Calculated properties

When orthorhombic Cs$_2$Au$_2$SnS$_4$ (space group Fddd, orthorhombic) (T = 300 K) is calculated with r²SCAN+rVV10, the median phonon mean free path for heat conduction is 11 nm, the median velocity of the phonons responsible for heat conduction is 1.0 km s⁻¹ and the median τ$_{ph}$ (heat carriers) is 9.0 ps.
When trigonal In$_2$SeS (space group P3m1, trigonal) is calculated with r²SCAN+rVV10 (remark: without LO-TO splitting), the maximum zone-center phonon frequency (no LO-TO splitting) is 354 cm⁻¹.
We ran DFT (r2SCAN) on β-AlF$_3$ and found that its α$_a$ (300 K) is 6.3 ppm/K, its thermal expansion coefficient along the b axis at 300 K is 11.8 ppm/K and its linear thermal expansion coefficient along the c axis at 300 K is 15.2 ppm/K.
We ran hybrid DFT (HSE06) on B1 RbF and found that its optical dielectric constant is 1.99, its refraction index is 1.41, its optical anisotropy Δn is 0.000, its reflectance R (hν < E$_g$) is 0.029 and its optical polarizability is 2.66 Å³ per formula unit. As measured, RbF (Fm-3m) has an electronic permittivity of 1.93 (NaCl structure, 290 K) and a refractive index of 1.396 (cubic, at 589 nm).
When trigonal LaPtAlO$_6$ (space group P312, trigonal) (T = 300 K) is calculated with DFT (r2SCAN), the median phonon mean free path for heat conduction is 16 nm, the median velocity of the phonons responsible for heat conduction is 2.5 km s⁻¹ and the median τ$_{ph}$ (heat carriers) is 6.6 ps.
We ran DFT (r2SCAN) on monoclinic LiCaMgSiN$_3$ (space group C2/m, monoclinic) (T = 300 K) and found that its lattice thermal conductivity is 5.6 W/mK, its lattice thermal conductivity κ$_{pure}$ of isotopically pure material is 5.6 W/mK, its lattice thermal conductivity at a grain size of 100 nm is 4.4 W/mK, its lattice heat diffusivity is 2.2 mm²/s, its constant-volume heat capacity is 2.51 MJ/(m³ K) and its heat-capacity-weighted mean anharmonic linewidth relative to frequency (%) is 2.4.
We ran DFT (r2SCAN) on orthorhombic Na$_2$UTeO$_7$ (space group Ama2, orthorhombic) and found that its root mean square displacement (RMSD) of Te along the crystallographic a axis at 298 K is 0.053 angstrom, its u$_{rms}$(Te) along b at 298 K is 0.059 angstrom, its √⟨u_c²⟩ of Te at 298 K is 0.071 angstrom, its root mean square displacement (RMSD) of O along the crystallographic a axis at 298 K is 0.094 angstrom, its u$_{rms}$(O) along b at 298 K is 0.101 angstrom and its √⟨u_c²⟩ of O at 298 K is 0.106 angstrom.
When NH4FeBr3 (space group P1) is calculated with hybrid DFT (HSE06), the optical dielectric constant is 3.30, the refraction index is 1.82, the optical anisotropy Δn is 0.074, the reflectance R (hν < E$_g$) is 0.084 and the optical polarizability is 15.3 Å³ per formula unit.
We ran r²SCAN + SOC on BaGe7P12 (space group R-3) (remark: The undoped crystal's own electrons and holes change the coefficient by 10 μV/K or more up to 10¹⁸ per cm³ at 900 K, and the second set's often at heavier doping and lower temperature too. Those values hang on the gap, and on giving electrons and holes the same relaxation time. r2SCAN usually makes a gap too narrow. HSE06 gives these bands a gap of 1.62 eV) and found that its intrinsic Seebeck coefficient at 900 K with DOS scattering is 439 μV K⁻¹.
When holes in trigonal WMo$_3$Se$_4$S$_4$ (space group P3m1, trigonal) is calculated with r²SCAN + SOC (remark: The undoped crystal's own electrons and holes change the coefficient by 10 μV/K or more up to 10¹⁸ per cm³ at 600 K and up to 10¹⁹ at 900 K, and the second set's often at heavier doping and lower temperature too. Those values hang on the gap, and on giving electrons and holes the same relaxation time. r2SCAN usually makes a gap too narrow. HSE06 gives these bands a gap of 0.90 eV), the thermoelectric power (TEP) at 300 K with doping of 1e+18 per cubic centimetre is 462 μV K⁻¹, the thermoelectric power (TEP) at 300 K with doping of 1e+19 per cubic centimetre is 266 μV K⁻¹, the thermoelectric power (TEP) at 300 K with doping of 1e+20 per cubic centimetre is 111 μV K⁻¹ and the thermoelectric power (TEP) at 300 K with doping of 1e+21 per cubic centimetre is 41 μV K⁻¹.
We ran DFT (r2SCAN) on tetragonal Mg$_2$CdZn$_2$S$_5$ (space group I$\bar{4}$m2, tetragonal) and found that its elastic modulus c$_{11}$ is 108 GPa, its elastic modulus c$_{12}$ is 34.0 GPa, its elastic modulus c$_{13}$ is 57.2 GPa, its elastic modulus c$_{33}$ is 88.4 GPa, its elastic modulus c$_{44}$ is 32.8 GPa and its elastic modulus c$_{66}$ is 13.9 GPa.
When rock-salt TiN (T = 300 K) is calculated with DFT (r2SCAN), the upper cut-off frequency enclosing 50% of the integrated spectral thermal conductivity κ(ω) is 165 cm⁻¹ and the upper cut-off frequency enclosing 90% of the integrated spectral thermal conductivity κ(ω) is 214 cm⁻¹.
We ran DFT (r2SCAN) on tetragonal Cu$_2$InO$_4$ (space group I4$_1$/a, tetragonal) and found that its √⟨u_c²⟩ of Cu at 298 K is 0.061 angstrom, its 298 K rms displacement ⟨u_⊥c²⟩^(1/2) of copper atoms is 0.067 angstrom, its √⟨u_c²⟩ of In at 298 K is 0.075 angstrom, its 298 K rms displacement ⟨u_⊥c²⟩^(1/2) of indium atoms is 0.066 angstrom, its √⟨u_c²⟩ of O at 298 K is 0.070 angstrom and its 298 K rms displacement ⟨u_⊥c²⟩^(1/2) of oxygen atoms is 0.078 angstrom.
When holes in tetragonal Pt$_5$PbSi (space group P4/mmm, tetragonal) is calculated with r²SCAN + SOC (remark: The undoped crystal's own electrons and holes change the coefficient by 10 μV/K or more up to 10²¹ per cm³ at 300 K, up to 10²¹ at 600 K and up to 10²¹ at 900 K, and the second set's often at heavier doping and lower temperature too. Those values, of which some even have their sign reversed, hang on the overlap, and on giving electrons and holes the same relaxation time. HSE06 gives these bands no gap), the thermoelectric power (TEP) at 600 K with doping of 1e+18 per cubic centimetre is -8 μV K⁻¹, the thermoelectric power (TEP) at 600 K with doping of 1e+19 per cubic centimetre is -8 μV K⁻¹, the thermoelectric power (TEP) at 600 K with doping of 1e+20 per cubic centimetre is -7 μV K⁻¹ and the thermoelectric power (TEP) at 600 K with doping of 1e+21 per cubic centimetre is -1 μV K⁻¹.
When holes in trigonal Sr$_3$ZnSb$_2$O$_9$ (space group P$\bar{3}$m1, trigonal) is calculated with r²SCAN + SOC, the thermoelectric power (TEP) at 600 K with doping of 1e+18 per cubic centimetre is 822 μV K⁻¹, the thermoelectric power (TEP) at 600 K with doping of 1e+19 per cubic centimetre is 624 μV K⁻¹, the thermoelectric power (TEP) at 600 K with doping of 1e+20 per cubic centimetre is 426 μV K⁻¹ and the thermoelectric power (TEP) at 600 K with doping of 1e+21 per cubic centimetre is 229 μV K⁻¹.
We ran DFT (r2SCAN) on BaAlSi5O2N7 (space group P1) (remark: signs depend on the cell's orientation) and found that its piezoelectric coefficient d$_{31}$ is -0.4 pC/N, its piezoelectric coefficient d$_{32}$ is 0.9 pC/N, its piezoelectric coefficient d$_{33}$ is -1.3 pC/N, its piezoelectric coefficient d$_{34}$ is 1.0 pC/N, its piezoelectric coefficient d$_{35}$ is 0.6 pC/N and its piezoelectric coefficient d$_{36}$ is -3.3 pC/N.